DFT results

r2SCAN predicts that the (11-23) facet of huntite (CaMg<sub>3</sub>(CO<sub>3</sub>)<sub>4</sub>) (O termination above 2 O and C, from the bulk band edges) has an IP of 6.85 eV.
r2SCAN+U gives the (210) facet of cubic perovskite KMnF<sub>3</sub> (space group Pm-3m) (MnF<sub>2</sub> termination above KF, from the bulk band edges) an IP of 5.03 eV.
HSE06 predicts that the (001) facet of SrGeO<sub>3</sub> (space group P2<sub>1</sub>/c) (SrO termination above O, from the bulk band edges) has an IP of 6.44 eV.
HSE06 predicts that the (110) facet of NaOH (space group P2<sub>1</sub>/m) (H termination above NaO, from the bulk band edges) has an IP of 4.84 eV.
r2SCAN gives the (101) facet of CaLa<sub>2</sub>Cu<sub>2</sub>O<sub>6</sub> (space group I4/mmm) (CuO termination above O, from the bulk band edges) an IP of 4.22 eV.
HSE06 gives the (100) facet of TiSi<sub>2</sub>O<sub>6</sub> (space group C2/c) (half a layer of O termination above Si, half a layer of O and O, from the bulk band edges) an IP of 9.37 eV.
r2SCAN predicts that the (110) facet of Nb<sub>2</sub>Ir<sub>2</sub>InSb (space group I-42d) (Nb<sub>2</sub>Ir<sub>2</sub>InSb termination above Nb<sub>2</sub>Ir<sub>2</sub>InSb, from the bulk band edges) has an IP of 4.44 eV.
r2SCAN+U predicts that the (100) surface of Rb2CoF4 (space group I4/mmm) (ending in Rb2CoF4 over Rb2CoF4, from the bulk band edges) has an IP of 4.90 eV.
r2SCAN predicts that the (001) surface of KY(SeO3)2 (space group Pnma) (ending in 2 O over Se and Y, from the bulk band edges) has an IP of 6.37 eV.
HSE06 gives the (11-1) facet of Cu<sub>2</sub>CdGeTe<sub>2</sub>Se<sub>2</sub> (space group C2) (CuTe termination above CuSe, from the bulk band edges) an IP of 5.65 eV.
r2SCAN predicts that the (100) surface of CsBC3BrF9 (space group P213) (ending in F over 2 F, F and CF, from the bulk band edges) has an IP of 7.79 eV.
r2SCAN predicts that the (100) facet of Ca<sub>6</sub>SnO<sub>8</sub> (space group Fm-3m) (O termination above Ca<sub>4</sub>O<sub>2</sub>, from the bulk band edges) has an IP of 4.86 eV.
r2SCAN gives the (001) facet of CaSeO<sub>3</sub> (space group P2<sub>1</sub>/c) (O termination above Ca, from the bulk band edges) an IP of 5.99 eV.
r2SCAN predicts that the (001) facet of Li<sub>2</sub>SeO<sub>4</sub>·H<sub>2</sub>O (space group P2<sub>1</sub>) (H termination above O, from the bulk band edges) has an IP of 7.84 eV.
HSE06 predicts that the (001) facet of WOF<sub>3</sub> (space group P2<sub>1</sub>2<sub>1</sub>2<sub>1</sub>) (half a layer of F termination above W, OF, OF, W, 4 F and W, from the bulk band edges) has an IP of 7.53 eV.
r2SCAN predicts that the (02-21) facet of Cu<sub>3</sub>VTe<sub>3</sub>S (space group R3m) (Cu termination above 2 Cu, from the bulk band edges) has an IP of 5.39 eV.